We ran PBEsol on r2SCAN geometries on gallium diffusing by the vacancy mechanism in OsAl [Pm-3m] (substituting for Os, as a complex with a vacant Os site) (remark: not checked against measurements; an upper bound; activation energies built on it missed their lab check) and found that its migration barrier in all three dimensions is 3.18 eV and its highest transition-state energy among the impurity hops, referenced to the ground-state impurity–vacancy complex is 2.40 eV.

We ran rev-vdW-DF2 on an ordered monolayer of the sulfonic acid C10H5F17O3S (R-SO3H → RSO3* + H*, R = 1H,1H,2H,2H-perfluorodecyl, H* on a surface anion) on rutile SnO₂, clean (110) surface (surface density 1.86 molecules per nm², 2 in each cell) (remark: sensitive to the slab's thickness) and found that its number of gauche torsions along the tails, Ng is 0 per cell, its average number of bonds to the surface is 2 per molecule and its mean bonding distance between oxygen in the molecule and tin in the surface is 2.21 Å.

When gaseous BMe3 (name: trimethylborane) is calculated with binary-encounter-Bethe (BEB) theory on G0W0 levels//ωB97X-D3(BJ) (remark: not checked against measurements), the total ionisation cross section σ_ion for 100 eV electrons is 11.4 Å², the total ionisation cross section σ_ion for 200 eV electrons is 8.84 Å², the total ionisation cross section σ_ion for 500 eV electrons is 5.10 Å² and the total ionisation cross section σ_ion for 1000 eV electrons is 3.07 Å².

We ran DFT (PBEsol) on Mo on In's site in bixbyite In2O3 [Ia-3] (C2-symmetric In site, charge +2, 1 unpaired electron) and found that its radial distance R of the 2 nearest O atoms from Mo is 1.88 Å, its interatomic distance r(Mo–O) to the 3rd through 4th closest O atoms is 1.94 Å and its Mo–O distance (5th to 6th nearest O atoms) is 2.18 Å.

When an O atom (bonded to 1 Ga and 3 Zn; 3.27 Å from the defect) at an O vacancy holding two H (charge +2; as one H on metal and a hydroxyl; the missing O was bonded to 4 Zn; nearest metals Zn at 1.8 Å, Zn at 2.1 Å, Zn at 2.7 Å, Zn at 2.9 Å and Ga at 3.5 Å) in amorphous InGaZnO_x (In/Ga/Zn molar ratio 1/3/6) is calculated with HSE06 on r2SCAN geometries (remark: such values missed their lab check; a learned potential made the glass), the ¹⁷O C_Q is 1.67 MHz.

We ran one-shot HSE06 on r2SCAN+rVV10 orbitals and geometries on an isolated slab of 6 cation layers cleaved from bulk rutile GeO₂ (P42/mnm) along the (101) plane (2×1 in-plane cell, uptake of 6 H₂O per face per 46 Å²) (remark: not checked against measurements) and found that its E − E(bulk P42/mnm rutile + free H₂O) at 0 K is -147.4 meV per cation.

We ran harmonic transition-state theory on RPBE//rev-vdW-DF2 on SiHCl₃* → SiHCl₂* + Cl* on the Si-terminated tetragonal MoSi₂(112) surface with 1.8 C₆H₆/nm² preadsorbed (simulation cell of 1.65 nm² in the surface plane) (remark: an adsorbed state may be short-lived; a lower path may have been missed; the saddle is mainly another motion than the bond's breaking) and found that its log10 of the site-normalized backward rate constant in s⁻¹ at unit coverages, 300 °C is 0.2.

We ran rev-vdW-DF2 on the band of the bend of OH bonded to Si (mixed with the motion of the slab's own bonds; Si-O stretch of OH bonded to Si; the 2nd highest in wavenumber of 3 such; one mode per cell) at the reacting site before the step O-H* + SiMe3(NMe2) → O-SiMe2(NMe2)* + CH4 on amorphous SiO2 with 4.1 OH per nm² (1.5 nm² cell) (remark: such values missed their lab check in r2SCAN+rVV10; one small patch, and a learned potential made the glass; less sure, as it couples to atoms that were held) and found that its ν̃_harm is 851 cm⁻¹.

We ran r2SCAN meta-GGA on zinc diffusing by the vacancy mechanism in ZrC [Fm-3m] (substituting for Zr, as a complex with a vacant Zr site) (remark: not checked against measurements) and found that its solute–vacancy binding energy (positive = attractive) is 2.90 eV.

We ran HSE06 hybrid DFT on Mg on Al's site next to interstitial H in wurtzite AlN [P63mc] (charge -1, spin 1/2, about Cs symmetry, nucleus: N with 4 Al at 1.89 to 1.92 Å, 2.32 Å from the atom with the most spin) (remark: this charge is never the stable one) and found that its ¹⁴N isotropic hyperfine coupling constant is 8.80 MHz, its axial part b of the ¹⁴N hyperfine interaction (A∥ = a_iso + 2b) is 2.95 MHz, its quadrupolar coupling constant CQ for nitrogen-14 is 0.04 MHz, its net spin within the atom's Voronoi cell is 0.052 electrons, its spin-up minus spin-down s occupation in the atom's PAW sphere is 0.004 electrons and its p-orbital spin population in the atom's PAW sphere is 0.036 electrons.

When gaseous RhH(CH2CHCH2)Br(CO)2 is calculated with ωB97X-D3(BJ), the dipole moment is 5.33 D.

When magnesium and silicon co-doped Al₀.₇₅Sc₀.₂₅N, hexagonal BN-like polymorph with planarity enforced, 4.17% and 4.17% of cation sites respectively (stress-free, Al₃₂Sc₁₂Si₂Mg₂N₄₈ SQS supercell, one configuration) is calculated with HSE06 on r2SCAN+rVV10 geometries (remark: not checked against measurements), the ΔEv relative to wurtzite (anion alignment) is 1.10 eV and the conduction band minimum relative to that of the wurtzite phase, anion-aligned is -0.17 eV.

When thermal ALD of TiSi on Si-terminated TiSi(210) (axes b < c < a) from Ti(CH3)2Cp2, then SiH3CH3 (doses: 10 Pa for 2 s then 100 Pa for 10 s, with 5 s purges) is calculated with a mean-field microkinetic model on r2SCAN+rVV10//rev-vdW-DF2 (worse than guessing on published processes) (remark: this model missed its lab check; growth from the precursor alone may be false; the model has no sink for the precursor's carbon, so any that stays limits growth; no growth of TiSi, with solid SiC favoured; that may be false, as this functional puts deposition too far uphill), the net areal density of Si atoms added per cycle at 200 °C is 0.00 atoms/nm², the net areal density of Ti atoms added per cycle at 200 °C is 0.00 atoms/nm², the net areal density of Si atoms added per cycle at 300 °C is 0.00 atoms/nm², the net areal density of Ti atoms added per cycle at 300 °C is 0.00 atoms/nm², the net areal density of Si atoms added per cycle at 400 °C is 0.00 atoms/nm² and the net areal density of Ti atoms added per cycle at 400 °C is 0.00 atoms/nm².

We ran r2SCAN on r2SCAN+rVV10 geometries on a surface Ge atom (bonded to 3 Ge, and to As of the adsorbate; 0.7 Å below the adsorbate-free surface's top heavy atom) beside intact adsorbed AsH3 on adsorbate-free Ge(100) with buckled Ge-Ge dimers in a p(2×2) arrangement (at a coverage of 0.78/nm²) (remark: at best metastable, as a reacted form is lower) and found that its net Bader charge of the germanium atom in the ground state is 0.05 e and its Bader charge of Ge with the core hole (hole charge included) is -0.17 e.

We ran r2SCAN+rVV10 + transition-state theory with a kT/h prefactor on DB_Si (Ge2O back-bond configuration) near the Si₀.₇₅Ge₀.₂₅(001)/SiO₂/HfO₂ interface (Si₀.₇₅Ge₀.₂₅ at the in-plane lattice constant of Si) (0.4 Å into the Si0.75Ge0.25 from interface 4, the lower (001) face of Si0.75Ge0.25 against SiO2, total charge 0, reaction: Si-H + H2S → Si-SH + H2) (remark: one path at one site in one model; not checked against measurements) and found that its decadic logarithm of the forward rate constant in 1/s, corrected for zero-point energy, at 125 °C is -4.8 and its decadic logarithm of the forward rate constant in 1/s, corrected for zero-point energy, at 400 °C is 2.7.

We ran r2SCAN+rVV10 on Ta(NMe2)5 adsorbed on fluorinated wurtzite ZnO(10-10), with 11.9 F per nm² (intact molecule, surface coverage 0.50 nm^-2) (remark: not checked against measurements; the gap nearly closes, so it's sensitive to the cell and method; the surface is metastable, as it has a lower form; a bond of the surface opens) and found that its adsorbate binding energy Eb (more negative = stronger binding) is -2.24 eV.